First-principles data

Si2ON2 [Cmc21], Cr on Si's site; DD-RSH-CAM (remark: a charge may not be stable; a further charge may be stable; the carriers may be the host's own; this method missed its lab check); most positive thermodynamically stable charge state: 2 e
orthorhombic Pca2_1 Hf$_{0.5}$Zr$_{0.5}$O$_{2}$ with Al and Si on 6.25% and 3.12% of the cation sites and compensating V_O on 1.56% of the O sites, σ = 0, single SQS configuration, Zr$_{15}$Hf$_{14}$Al$_{2}$SiO$_{63}$; HSE06 (remark: not checked against measurements; the polar phase is strongly distorted); a lattice parameter: 5.265 angstrom; unit-cell dimension along the b axis: 4.995 angstrom; unit-cell dimension along the c axis: 5.049 angstrom